With r2SCAN+D3(BJ), we obtain for the (11-20) surface of InAl3P3Sb (space group R3m) (6.1 Å film) an ionization potential of 5.32 eV.